Simulation summary

Task: estimate the DFT (r2SCAN) result for the Hf$_3$Zr$_3$GaBi$_2$(10-10) surface in P-62m (6.6 Å slab).
Answer: density of states within about 0.2 eV of the Fermi level 1.050 states/eV per atom

Q: What does hybrid DFT (HSE06) give for the RhNiP(10-10) surface in P-62m (5.1 Å slab)?
A: The density of states within about 0.2 eV of the Fermi level is 0.236 states/eV per atom.

Q: What does DFT-LDA give for a (11-20)-oriented slab of ordered Sc$_2$In$_{0.5}$Al$_{0.5}$ (~7 Å thick, outermost Al replaced by Cd)?
A: The density of states within about 0.2 eV of the Fermi level is 1.598 states/eV per atom.

Task: estimate the DFT (PBEsol) result for PtNi$_5$ in P4/mmm.
Answer: density of states within about 0.2 eV of the Fermi level 1.656 states/eV per atom, spin polarisation near the Fermi level -74.03 % and largest spin moment on one atom 0.702 μB

Q: What does vdW-DF-cx give for TiPt$_4$ in Imma?
A: The density of states within about 0.2 eV of the Fermi level is 0.669 states/eV per atom.

Task: estimate the DFT-LDA result for Sc2GeSe in R-3m.
Answer: density of states within about 0.2 eV of the Fermi level 0.250 states/eV per atom and mean Fermi velocity 5.039 10⁵ m/s

Task: estimate the DFT (r2SCAN) result for an ultrathin sheet of Nb$_2$Se in P4/nmm (2-layer).
Answer: density of states within about 0.2 eV of the Fermi level 0.586 states/eV per atom

Task: estimate the DFT (PBEsol) result for the (001) surface of AgNiO2 in C2/c (7.4 Å film).
Answer: density of states within about 0.2 eV of the Fermi level 0.312 states/eV per atom, spin polarisation near the Fermi level 23.39 % and largest spin moment on one atom 0.663 μB